Compound & Space group & Case & Functional & E$_{vac}$ − E$_F$ [eV] \\
\hline
Au3Ag2 & I4/mmm & (110) surface, 6.1 Å film & r2SCAN & 4.77 \\